Relaxed structures from a DFT study of P on In's site near the interface of Al2O3 on In-terminated InP(001)

They can include metastable forms and reference structures, such as a clean host or a free molecule. Learned potentials proposed many of the starting structures, and made any amorphous part.

A periodic cell (Al58H2In55O98P49, charge +1, net moment 1 μB), relaxed in r2SCAN:
262
Lattice="11.8136 0 0 0 11.8136 0 0.3338 0.4991 31.6408" pbc="T T T"
In 0.391 0.128 0.006
In 6.401 5.601 0.021
O 7.557 10.623 0.02
In 11.618 6.193 0.196
In 5.972 0.088 0.345
In 9.001 3.064 0.268
In 2.712 3.222 0.251
In 8.83 9.129 0.663
In 2.882 9.107 0.903
P 4.467 4.678 1.557
P 7.374 1.733 1.693
P 7.27 7.42 1.711
P 10.516 10.707 1.729
P 1.459 1.645 1.81
P 10.309 4.64 1.758
P 1.387 7.409 1.842
P 4.489 10.645 1.975
In 8.928 0.241 3.165
In 11.797 3.146 3.22
In 5.867 3.226 3.154
In 3.064 6.066 3.222
In 8.809 6.087 3.239
In 11.783 9.104 3.227
In 5.934 8.977 3.276
In 2.917 0.284 3.37
P 4.487 1.74 4.734
P 10.315 1.719 4.744
P 1.527 4.606 4.68
P 7.349 4.622 4.734
P 10.329 7.578 4.688
P 7.449 10.537 4.653
P 4.413 7.59 4.771
P 1.476 10.521 4.765
In 11.855 6.115 6.137
In 5.966 0.203 6.152
In 11.806 0.222 6.192
In 2.98 3.175 6.211
In 8.849 3.18 6.219
In 5.921 6.123 6.219
In 8.889 9.078 6.174
In 2.954 9.083 6.252
P 1.495 1.694 7.676
P 7.395 1.682 7.702
P 4.442 4.652 7.701
P 10.367 4.668 7.663
P 1.468 7.582 7.697
P 7.407 7.624 7.676
P 4.472 10.579 7.679
P 10.343 10.551 7.683
In 11.838 3.183 9.141
In 8.905 6.16 9.137
In 2.988 0.241 9.153
In 8.893 0.221 9.168
In 5.931 3.188 9.165
In 2.963 6.119 9.162
In 5.942 9.104 9.159
In 11.797 9.066 9.16
P 10.381 1.705 10.646
P 7.436 4.683 10.626
P 4.471 7.59 10.618
P 1.482 10.56 10.604
P 4.442 1.74 10.664
P 1.473 4.667 10.662
P 10.329 7.616 10.7
P 7.425 10.565 10.67
In 2.937 9.043 12.026
In 11.846 0.208 12.114
In 5.98 0.293 12.096
In 2.963 3.221 12.141
In 8.927 3.226 12.092
In 5.987 6.17 12.113
In 11.812 6.124 12.156
In 8.857 9.092 12.199
P 4.441 10.541 13.421
P 1.488 1.707 13.613
P 7.452 1.798 13.586
P 4.484 4.727 13.594
P 1.467 7.652 13.608
P 10.35 4.66 13.686
P 7.376 7.62 13.732
P 10.368 10.582 13.655
In 3.084 12.029 14.912
In 2.994 6.217 15.027
In 5.869 9.253 15.043
In 8.889 0.303 15.073
In 11.788 3.124 15.138
In 5.941 3.245 15.07
In 11.743 9.013 15.149
In 8.942 6.173 15.219
P 4.787 1.377 16.389
P 1.83 4.398 16.393
P 1.549 10.658 16.507
P 7.311 10.74 16.5
P 4.224 7.919 16.644
P 10.363 1.66 16.709
P 7.333 4.7 16.675
P 10.551 7.451 16.778
In 8.85 9.079 17.552
In 3.146 2.624 17.69
P 2.744 9.279 17.731
In 6.15 6.587 17.951
In 8.785 3.081 18.212
O 1.614 8.357 18.248
In 0.23 0.425 18.256
In 6.139 0.311 18.447
In 1.188 5.694 18.389
O 7.254 8.152 18.627
O 1.519 1.947 18.858
O 3.396 10.034 18.87
O 7.79 1.438 19.163
O 4.411 3.298 19.174
H 9.594 4.129 19.319
O 8.618 10.24 19.363
O 3.263 5.948 19.642
O 4.294 0.712 19.674
Al 0.728 8.185 19.801
O 5.958 5.886 19.945
Al 4.553 4.802 19.99
O 11.107 9.148 19.983
Al 7.187 9.312 19.976
O 5.805 10.396 19.959
O 0.729 4.489 20.051
O 11.555 11.631 20.179
Al 1.134 2.805 20.347
Al 4.126 10.889 20.308
Al 10.024 10.641 20.369
Al 4.366 2.193 20.759
O 11.744 7.003 20.91
O 2.175 8.312 20.883
Al 7.936 1.4 20.974
O 11.347 2.403 20.975
O 6.208 2.143 21.142
Al 3.062 6.827 21.143
O 9.495 0.447 21.326
O 2.625 2.885 21.302
O 7.13 8.229 21.427
Al 0.442 5.454 21.473
Al 6.167 6.715 21.536
O 4.747 4.029 21.586
O 8.482 3.053 21.696
Al 10.77 8.378 21.658
Al 11.307 0.774 21.829
O 9.431 9.65 21.76
O 3.09 10.621 21.788
Al 10.212 3.235 22.112
Al 6.653 3.653 22.133
O 2.123 5.657 22.139
O 4.511 6.972 22.115
O 7.28 11.93 22.152
O 4.253 1.015 22.305
O 10.859 4.874 22.386
Al 2.061 9.264 22.421
O 1.189 0.904 22.519
O 6.901 5.435 22.536
Al 3.07 4.09 22.629
O 0.262 9.128 22.645
O 9.714 7.397 22.715
Al 5.917 1.031 22.817
Al 8.32 8.6 22.805
Al 8.881 11.468 23.045
Al 2.773 12.053 22.991
O 10.766 11.493 23.258
O 10.94 2.292 23.422
O 6.434 2.66 23.578
Al 10.219 6 23.65
O 2.762 8.131 23.646
O 1.567 3.754 23.76
Al 1.01 2.046 23.944
O 4.143 4.838 23.853
Al 3.746 6.636 23.993
O 8.402 9.981 23.995
Al 11.748 10.287 23.978
O 7.471 7.686 24.11
O 1.793 10.458 24.07
O 8.755 1.125 24.152
Al 7.306 5.961 24.221
O 8.924 5.137 24.429
O 2.75 1.298 24.48
O 6.094 0.41 24.563
O 11.696 6.364 24.554
Al 7.254 1.733 24.816
Al 1.143 5.108 24.897
Al 10.245 1.622 25.077
O 5.113 6.884 25.069
Al 2.344 9.073 25.095
O 12.031 1.414 25.391
Al 4.989 4.776 25.418
O 6.757 4.818 25.438
O 2.586 5.96 25.403
Al 8.047 8.914 25.426
O 10.973 9.579 25.379
O 9.425 7.552 25.771
Al 11.341 7.789 25.845
O 6.276 9.556 25.783
O 10.175 3.306 25.943
Al 8.487 4.098 25.912
Al 3.608 1.532 26.026
Al 5.953 11.262 26.033
O 4.514 3.121 26.106
O 1.228 8.356 26.237
O 3.63 9.013 26.218
O 7.748 2.49 26.281
Al 5.265 8.191 26.327
O 9.685 0.439 26.465
O 1.005 4.329 26.486
O 4.479 11.942 26.705
Al 10.274 10.508 26.89
Al 0.684 1.03 27.016
O 8.633 9.671 26.981
O 4.527 5.416 27.118
Al 2.627 5.159 27.158
O 11.167 6.557 27.18
O 12.038 11.207 27.212
O 2.318 1.561 27.28
Al 11.352 3.631 27.254
Al 9.397 6.598 27.259
O 6.773 7.466 27.311
O 6.833 12.076 27.368
O 8.741 4.985 27.454
Al 8.372 1.183 27.565
Al 2.577 8.259 27.601
Al 4.801 3.723 27.877
O 11.455 2.034 28.046
O 2.035 6.569 28.086
O 4.416 7.869 28.131
Al 5.74 6.295 28.244
O 3.052 3.889 28.391
Al 7.903 8.739 28.369
O 10.903 9.366 28.385
Al 5.302 0.506 28.482
Al 0.377 6.177 28.537
O 4.822 2.176 28.603
O 6.289 4.566 28.56
O 8.789 2.589 28.743
O 1.996 9.611 28.748
O 11.675 4.492 28.822
O 9.015 7.356 28.757
Al 0.381 10.447 28.774
Al 3.001 2.019 28.921
Al 7.997 4.157 28.919
O 6.499 9.678 29.012
O 9.037 11.998 29.004
O 3.632 12.019 29.276
Al 10.383 1.328 29.371
Al 5.259 8.577 29.555
Al 10.229 8.324 29.734
O 11.697 7.157 29.822
O 11.639 11.795 29.838
O 5.928 6.97 29.944
O 8.767 9.46 29.895
Al 3.005 10.553 29.887
Al 7.78 10.985 29.877
O 6.343 12.142 29.934
O 1.693 2.198 30.131
Al 0.496 3.505 30.181
O 8.118 4.747 30.622
O 4.128 9.37 30.586
O 10.838 2.517 30.735
H 4.255 2.916 30.905
O 1.251 4.73 31.216
O 2.035 10.839 31.315
O 10.477 8.272 31.518

A periodic cell (Al58H2In55O98P49, net moment 2 μB), relaxed in r2SCAN:
262
Lattice="11.8136 0 0 0 11.8136 0 0.3338 0.4991 31.6408" pbc="T T T"
In 0.387 0.128 0.009
In 6.396 5.602 0.021
O 7.552 10.622 0.02
In 11.617 6.192 0.194
In 5.968 0.087 0.347
In 8.998 3.065 0.267
In 2.71 3.217 0.251
In 8.826 9.127 0.659
In 2.881 9.106 0.901
P 4.467 4.672 1.556
P 7.375 1.729 1.692
P 7.271 7.415 1.709
P 10.514 10.701 1.727
P 1.459 1.641 1.81
P 10.31 4.637 1.757
P 1.389 7.405 1.839
P 4.489 10.639 1.978
In 8.928 0.234 3.169
In 11.797 3.14 3.225
In 5.868 3.22 3.158
In 3.065 6.059 3.226
In 8.809 6.081 3.242
In 11.782 9.098 3.229
In 5.935 8.969 3.281
In 2.915 0.277 3.375
P 4.489 1.73 4.734
P 10.317 1.709 4.743
P 1.531 4.597 4.68
P 7.353 4.611 4.733
P 10.331 7.569 4.688
P 7.452 10.526 4.653
P 4.418 7.576 4.772
P 1.476 10.513 4.765
In 11.858 6.105 6.144
In 5.966 0.189 6.159
In 11.806 0.211 6.202
In 2.983 3.163 6.22
In 8.851 3.168 6.227
In 5.926 6.107 6.23
In 8.892 9.065 6.184
In 2.956 9.071 6.254
P 1.499 1.68 7.679
P 7.398 1.665 7.699
P 4.449 4.634 7.706
P 10.374 4.653 7.66
P 1.475 7.57 7.695
P 7.413 7.605 7.68
P 10.346 10.537 7.688
P 4.474 10.56 7.676
In 2.99 0.22 9.164
In 8.887 0.201 9.181
In 5.934 3.161 9.18
In 11.845 3.173 9.153
In 2.973 6.109 9.171
In 8.917 6.142 9.151
In 5.938 9.081 9.167
In 11.806 9.053 9.171
P 10.384 1.686 10.638
P 7.443 4.661 10.62
P 4.474 7.572 10.631
P 1.492 10.538 10.614
P 4.447 1.705 10.668
P 1.487 4.657 10.66
P 10.35 7.597 10.701
P 7.415 10.54 10.668
In 5.959 0.239 12.128
In 11.848 0.193 12.121
In 2.976 3.205 12.143
In 8.931 3.201 12.098
In 5.999 6.142 12.127
In 2.944 9.026 12.063
In 11.851 6.125 12.18
In 8.853 9.063 12.197
P 4.437 10.498 13.486
P 1.49 1.704 13.599
P 7.451 1.755 13.566
P 4.504 4.685 13.591
P 10.359 10.56 13.633
P 10.371 4.645 13.658
P 1.506 7.628 13.657
P 7.393 7.593 13.725
In 3.032 12 14.942
In 8.884 0.273 15.072
In 11.793 3.12 15.137
In 5.966 3.202 15.076
In 3.106 6.22 15.082
In 5.837 9.135 15.114
In 8.958 6.132 15.21
In 11.742 9.022 15.154
P 4.769 1.351 16.391
P 1.839 4.399 16.379
P 7.308 10.701 16.488
P 1.394 10.758 16.522
P 10.336 1.67 16.683
P 7.415 4.603 16.656
P 4.305 7.81 16.748
P 10.555 7.434 16.759
In 8.857 9.057 17.559
In 3.136 2.625 17.682
P 2.665 9.371 17.664
In 6.228 6.51 17.899
In 8.796 3.051 18.187
O 1.56 8.407 18.218
In 11.99 0.471 18.251
In 1.242 5.729 18.372
In 6.141 12.097 18.432
O 7.314 8.088 18.649
O 1.512 1.957 18.862
O 3.266 10.132 18.85
O 7.779 1.418 19.167
O 4.402 3.297 19.173
H 9.592 4.043 19.355
O 8.596 10.24 19.373
O 3.265 5.946 19.646
O 4.324 0.712 19.696
Al 0.725 8.216 19.78
O 5.982 5.867 19.945
O 5.76 10.334 19.915
O 0.728 4.512 20.033
Al 4.565 4.808 19.973
O 11.09 9.162 19.985
Al 7.168 9.283 19.952
O 11.535 11.644 20.184
Al 1.132 2.83 20.335
Al 4.091 10.875 20.263
Al 10.005 10.65 20.365
Al 4.365 2.203 20.754
O 11.747 7.029 20.904
O 2.177 8.327 20.875
Al 7.926 1.41 20.971
O 11.354 2.416 20.982
O 6.207 2.16 21.15
Al 3.063 6.839 21.132
O 9.486 0.464 21.336
O 2.616 2.898 21.3
O 7.127 8.233 21.434
Al 0.442 5.475 21.451
Al 6.169 6.714 21.518
O 4.742 4.042 21.582
O 8.478 3.063 21.707
Al 10.771 8.396 21.653
Al 11.306 0.777 21.814
O 9.432 9.675 21.778
O 3.091 10.641 21.789
Al 10.211 3.247 22.106
Al 6.653 3.668 22.13
O 2.12 5.674 22.138
O 4.513 6.979 22.111
O 7.268 11.94 22.155
O 4.244 1.058 22.322
O 10.862 4.89 22.373
Al 2.063 9.278 22.41
O 1.182 0.912 22.524
O 6.902 5.447 22.542
Al 3.072 4.104 22.615
O 0.263 9.146 22.642
O 9.715 7.413 22.715
Al 5.911 1.053 22.812
Al 8.315 8.615 22.803
Al 8.878 11.477 23.037
Al 2.774 12.073 22.982
O 10.765 11.517 23.268
O 10.936 2.323 23.433
O 6.433 2.681 23.583
Al 10.224 6.01 23.636
O 2.764 8.144 23.64
O 1.572 3.764 23.761
O 4.142 4.85 23.85
Al 1.003 2.06 23.939
Al 3.752 6.649 23.973
O 8.395 9.996 24.001
Al 11.749 10.303 23.972
O 7.474 7.699 24.119
O 1.789 10.468 24.076
O 8.751 1.133 24.155
Al 7.312 5.974 24.217
O 8.931 5.153 24.432
O 2.741 1.303 24.487
O 6.087 0.429 24.566
O 11.694 6.375 24.554
Al 7.252 1.748 24.812
Al 1.147 5.119 24.889
Al 10.245 1.633 25.067
O 5.108 6.897 25.067
Al 2.341 9.082 25.089
O 12.029 1.432 25.393
Al 4.99 4.79 25.41
O 6.76 4.835 25.439
O 2.586 5.972 25.401
Al 8.048 8.927 25.425
O 10.973 9.59 25.377
O 9.426 7.57 25.779
Al 11.339 7.797 25.84
O 6.274 9.57 25.789
Al 8.486 4.109 25.909
Al 3.606 1.541 26.02
O 10.17 3.314 25.95
Al 5.953 11.277 26.031
O 4.513 3.133 26.104
O 1.227 8.364 26.236
O 3.626 9.023 26.217
O 7.743 2.502 26.282
Al 5.262 8.202 26.322
O 9.687 0.449 26.468
O 1.004 4.342 26.483
O 4.48 11.954 26.71
Al 10.275 10.518 26.882
Al 0.686 1.04 27.012
O 8.632 9.685 26.984
Al 2.628 5.17 27.149
O 4.529 5.427 27.115
Al 11.355 3.638 27.249
O 11.168 6.566 27.179
O 12.039 11.217 27.211
O 2.32 1.57 27.281
Al 9.399 6.607 27.259
O 6.772 7.477 27.313
O 6.834 12.085 27.371
O 8.738 4.996 27.454
Al 8.373 1.193 27.561
Al 2.575 8.269 27.594
Al 4.8 3.733 27.871
O 11.46 2.042 28.048
O 2.037 6.578 28.084
O 4.415 7.88 28.128
Al 5.74 6.303 28.24
O 3.051 3.9 28.387
Al 7.905 8.747 28.367
O 10.905 9.373 28.384
Al 5.302 0.518 28.48
Al 0.38 6.183 28.532
O 4.823 2.188 28.604
O 6.288 4.574 28.559
O 8.79 2.598 28.742
O 1.997 9.62 28.747
O 11.676 4.498 28.82
O 9.016 7.364 28.757
Al 0.382 10.456 28.77
Al 3.002 2.03 28.919
Al 7.997 4.165 28.915
O 6.503 9.684 29.017
O 9.035 12.009 29.007
O 3.633 12.029 29.278
Al 10.384 1.335 29.367
Al 5.259 8.583 29.553
Al 10.232 8.33 29.732
O 11.7 7.161 29.82
O 11.64 11.801 29.837
O 5.923 6.974 29.944
O 8.772 9.469 29.895
Al 3.006 10.561 29.886
Al 7.78 10.992 29.875
O 6.34 12.149 29.935
O 1.695 2.206 30.131
Al 0.496 3.51 30.178
O 8.116 4.751 30.622
O 4.129 9.377 30.584
O 10.838 2.521 30.734
H 4.255 2.912 30.906
O 1.251 4.732 31.215
O 2.036 10.842 31.315
O 10.477 8.272 31.516

A periodic cell (Al58H2In55O98P49), relaxed in r2SCAN:
262
Lattice="11.8136 0 0 0 11.8136 0 0.3338 0.4991 31.6408" pbc="T T T"
In 0.399 0.129 0.006
In 6.412 5.598 0.022
O 7.554 10.617 0.019
In 11.627 6.189 0.194
In 5.973 0.091 0.338
In 9.014 3.061 0.267
In 2.722 3.213 0.255
In 8.835 9.126 0.653
In 2.891 9.11 0.903
P 4.466 4.687 1.554
P 7.373 1.739 1.687
P 7.269 7.426 1.707
P 10.512 10.713 1.722
P 1.454 1.65 1.813
P 10.308 4.647 1.759
P 1.386 7.418 1.84
P 4.488 10.657 1.976
In 8.922 0.246 3.164
In 5.862 3.232 3.153
In 11.792 3.153 3.226
In 3.058 6.073 3.225
In 8.803 6.094 3.242
In 11.776 9.113 3.226
In 5.931 8.986 3.277
In 2.91 0.289 3.376
P 10.299 1.731 4.742
P 4.473 1.755 4.733
P 1.514 4.622 4.681
P 7.334 4.635 4.732
P 10.315 7.594 4.686
P 7.437 10.552 4.652
P 4.4 7.604 4.768
P 1.461 10.533 4.767
In 11.836 6.13 6.143
In 5.949 0.217 6.157
In 11.788 0.236 6.199
In 2.965 3.19 6.218
In 8.832 3.194 6.224
In 5.902 6.135 6.225
In 8.872 9.092 6.18
In 2.936 9.093 6.258
P 1.47 1.716 7.676
P 7.37 1.703 7.701
P 4.417 4.673 7.706
P 10.338 4.693 7.661
P 1.445 7.598 7.7
P 7.38 7.643 7.675
P 4.446 10.598 7.676
P 10.317 10.572 7.685
In 11.81 3.211 9.145
In 8.864 0.244 9.177
In 2.96 0.261 9.16
In 5.905 3.208 9.178
In 2.932 6.134 9.182
In 8.868 6.178 9.151
In 5.909 9.121 9.165
In 11.77 9.086 9.168
P 10.341 1.746 10.638
P 7.393 4.711 10.637
P 4.433 7.618 10.624
P 1.445 10.59 10.601
P 4.408 1.762 10.663
P 1.436 4.684 10.674
P 10.294 7.642 10.697
P 7.383 10.592 10.665
In 2.893 9.072 12.04
In 5.939 0.316 12.111
In 11.807 0.251 12.11
In 8.893 3.26 12.113
In 5.923 6.184 12.14
In 2.928 3.232 12.163
In 11.767 6.149 12.173
In 8.814 9.121 12.2
P 4.389 10.578 13.43
P 1.462 1.703 13.626
P 7.404 1.829 13.586
P 4.4 4.761 13.617
P 1.426 7.68 13.604
P 10.311 10.645 13.628
P 10.325 4.673 13.7
P 7.336 7.646 13.723
In 5.805 9.261 15.037
In 3.05 12.043 14.977
In 8.855 0.356 15.092
In 5.869 3.261 15.065
In 2.855 6.194 15.1
In 11.694 9.078 15.107
In 11.869 3.205 15.165
In 8.89 6.189 15.219
P 4.649 1.502 16.454
P 1.514 10.604 16.538
P 7.199 10.814 16.467
P 1.563 4.671 16.615
P 7.259 4.736 16.648
P 4.191 7.904 16.619
P 10.35 1.716 16.707
P 10.463 7.568 16.733
In 8.734 9.15 17.491
In 3.031 2.931 17.663
P 2.692 9.17 17.737
In 6.042 6.581 18.01
In 0.237 0.452 18.231
In 8.64 3.064 18.165
In 11.217 5.068 18.201
O 1.615 8.175 18.239
In 6.036 0.338 18.438
O 7.188 8.161 18.595
O 1.521 1.966 18.831
O 3.306 9.955 18.888
O 7.741 1.333 19.15
O 4.431 3.271 19.182
O 8.62 10.2 19.367
H 9.005 3.914 19.617
O 3.558 6.033 19.624
O 4.267 0.66 19.709
Al 0.8 8.208 19.799
O 0.761 4.52 19.945
Al 4.673 4.771 20.001
O 6.152 5.778 19.991
O 11.177 9.171 19.971
Al 7.169 9.293 19.964
O 5.763 10.335 19.958
O 11.564 11.641 20.154
Al 1.151 2.851 20.302
Al 10.042 10.627 20.344
Al 4.094 10.825 20.291
Al 4.357 2.169 20.75
O 11.767 6.983 20.776
O 2.222 8.282 20.897
Al 7.939 1.371 20.953
O 11.373 2.41 20.966
O 6.221 2.12 21.145
Al 3.171 6.813 21.095
O 9.511 0.43 21.311
O 2.629 2.889 21.289
Al 0.512 5.454 21.371
O 7.177 8.208 21.418
Al 6.234 6.682 21.545
O 4.782 4.002 21.606
Al 10.807 8.356 21.61
O 9.48 9.627 21.742
Al 11.338 0.762 21.785
O 8.502 3.008 21.755
O 3.092 10.605 21.799
Al 10.242 3.233 22.108
Al 6.685 3.631 22.137
O 2.179 5.653 22.07
O 4.581 6.979 22.148
O 7.299 11.914 22.159
O 4.26 1.021 22.322
O 10.925 4.879 22.329
Al 2.09 9.233 22.427
O 1.204 0.899 22.518
Al 3.106 4.095 22.605
O 6.948 5.407 22.565
O 0.289 9.081 22.636
O 9.763 7.372 22.682
Al 5.931 1.024 22.807
Al 8.369 8.586 22.784
Al 8.909 11.468 23.029
Al 2.785 12.047 22.986
O 10.797 11.487 23.233
O 10.967 2.317 23.435
O 6.448 2.647 23.588
Al 10.28 5.974 23.608
O 2.796 8.123 23.66
O 1.608 3.758 23.755
Al 1.028 2.052 23.931
O 4.169 4.845 23.852
Al 11.762 10.264 23.95
Al 3.808 6.646 23.968
O 8.444 9.97 23.978
O 7.517 7.676 24.099
O 1.798 10.438 24.071
O 8.789 1.107 24.159
Al 7.372 5.95 24.22
O 8.988 5.129 24.427
O 2.762 1.284 24.486
O 6.12 0.398 24.563
O 11.729 6.357 24.55
Al 7.284 1.72 24.806
Al 1.186 5.107 24.889
Al 10.275 1.624 25.072
O 5.144 6.885 25.084
Al 2.362 9.066 25.099
O 12.057 1.42 25.39
Al 5.024 4.788 25.41
O 6.801 4.823 25.441
O 2.621 5.961 25.41
Al 8.08 8.913 25.411
O 10.998 9.572 25.369
O 9.448 7.556 25.779
Al 11.363 7.777 25.835
O 6.304 9.553 25.779
Al 8.521 4.091 25.91
Al 3.631 1.535 26.016
O 10.201 3.298 25.957
Al 5.977 11.259 26.031
O 4.54 3.127 26.104
O 1.249 8.349 26.245
O 3.651 9.019 26.225
O 7.775 2.482 26.274
Al 5.288 8.193 26.329
O 9.717 0.437 26.473
O 1.033 4.33 26.483
O 4.505 11.947 26.707
Al 10.303 10.504 26.877
Al 0.712 1.027 27.008
O 8.656 9.675 26.974
O 4.558 5.418 27.121
Al 2.656 5.164 27.15
O 11.191 6.553 27.178
O 12.068 11.204 27.207
O 2.344 1.563 27.278
Al 11.387 3.628 27.25
Al 9.422 6.596 27.259
O 6.794 7.47 27.322
O 6.857 12.071 27.37
O 8.765 4.984 27.454
Al 8.396 1.18 27.56
Al 2.598 8.258 27.602
Al 4.825 3.724 27.872
O 11.489 2.032 28.049
O 2.06 6.567 28.092
O 4.435 7.871 28.135
Al 5.763 6.294 28.246
O 3.076 3.892 28.39
Al 7.924 8.741 28.36
O 10.924 9.368 28.384
Al 5.32 0.51 28.473
Al 0.402 6.176 28.534
O 4.844 2.18 28.606
O 6.313 4.565 28.564
O 8.815 2.59 28.741
O 11.699 4.491 28.821
O 9.037 7.359 28.755
O 2.016 9.61 28.753
Al 0.403 10.449 28.77
Al 3.023 2.025 28.916
Al 8.021 4.158 28.915
O 6.52 9.678 29.013
O 9.051 12.003 29.012
O 3.65 12.022 29.274
Al 10.402 1.33 29.364
Al 5.279 8.578 29.557
Al 10.249 8.326 29.73
O 11.715 7.155 29.821
O 11.658 11.796 29.835
O 5.942 6.969 29.949
O 8.787 9.464 29.893
Al 3.025 10.557 29.887
Al 7.792 10.987 29.873
O 6.355 12.144 29.93
O 1.719 2.204 30.134
Al 0.515 3.505 30.179
O 8.136 4.748 30.621
O 4.149 9.375 30.59
O 10.857 2.516 30.735
H 4.28 2.892 30.935
O 1.263 4.729 31.22
O 2.051 10.845 31.313
O 10.49 8.271 31.516
